compound  case  theory  Ge-Ge Wiberg bond order (bond to the leaving group)  intrinsic atomic orbital charge on the central Ge [e]  intrinsic atomic orbital charge on the leaving Ge [e]
second transition state in the aqueous cleavage of the Ge-Ge bond of Ge(GeH3)(OH)2-GeH3 (a cluster model of germanium) by HF with HCl  3 further explicit waters, etchant at 1 mol/L, its parts already together, associative path; at this point: Ge-Ge breaks and 2 H transfers  ωB97M-V/SMD//B3LYP-D4  0.08  1.37  -0.37
first intermediate in the aqueous cleavage of the Ge-Ge bond of GeHF2-GeH3 (a cluster model of germanium) by HF2⁻  3 further explicit waters, etchant at 1 mol/L, associative path; at this point: adduct  ωB97M-V/SMD//B3LYP-D4  0.94  1.14  0.25